First-principles data

Q: What does r²SCAN+rVV10 give for the (111̄) surface plane of CsGeH₃ (space group P2₁/m, monoclinic)?
A: The surface energy is 0.18 J/m².

Task: estimate the phonons alone in PBEsol, with the spins held in order, at 300 K result for Ir₂FeSn (space group P4/mmm, tetragonal).
Answer: phonon-limited resistivity at 300 K 45.58 μΩ cm and phonon-limited mean free path of electrons at 300 K 11.7 nm

Q: What does r²SCAN+rVV10, without spin-orbit coupling, averaged at 300 K, over all directions give for Ga₂GeTe (space group Pmc2₁, orthorhombic)?
A: The mean hole mass is 0.66 mₑ.

Q: What does r²SCAN give for Tl₂Ba₂Mg₁₁Sb₂F₃₄ (space group P1̄, triclinic)?
A: The electronic permittivity by r2SCAN is 2.35.